First-principles data

crystal & space group & theory & remark & result \\
\hline
S2 Se4 Ti1 Zr2 & P3m1 & HSE06+D3(BJ) & doubtful: it includes the strain energy of another functional's geometry & energy of formation -1.53 eV/atom \\
AgAuAl & Cmmm & r2SCAN & - & density 11.27 g/cm³; mean distance to the nearest neighbour 2.717 Å \\
As4 Bi1 In8 N3 & P3m1 & PET-OMAD-S (machine-learned potential) & - & lowest optical phonon at the zone centre (negative if imaginary) 11.44 cm⁻¹ \\
ScAgNiGa & P-6m2 & PET-OMat-S (machine-learned potential) & - & elastic Debye temperature 316.1 K \\